Crystal, Symmetry, Functional, Result
SrCaLaSbO6, "Pc, no. 7", r2SCAN, root-mean-square displacement of Sr along one axis at 298 K 0.084 Å; root-mean-square displacement of Ca along one axis at 298 K 0.070 Å; root-mean-square displacement of La along one axis at 298 K 0.076 Å; root-mean-square displacement of Sb along one axis at 298 K 0.056 Å; root-mean-square displacement of O along one axis at 298 K 0.090 Å
SiS2, "Pna21, no. 33", r2SCAN, root-mean-square displacement of Si along one axis at 298 K 0.092 Å; root-mean-square displacement of S along one axis at 298 K 0.111 Å